DFT results

| Formula | Theory | Remark | Result |
|---|---|---|---|
| single S atom adsorbed on Al(110) | RPBE | the same calculation in r2SCAN+rVV10 missed its lab check on barriers | hopping diffusion barrier E$_{hop}$ along the lowest-barrier direction 0.382 eV; activation energy for surface diffusion by hopping, second-lowest-barrier direction 0.434 eV |
| single adsorbed copper atom on (111)-oriented platinum strained 1.5% in biaxial tension | r²SCAN+rVV10 | not checked against measurements; the slab's magnetism may be an artefact | hopping diffusion barrier E$_{hop}$ along the lowest-barrier direction 0.204 eV |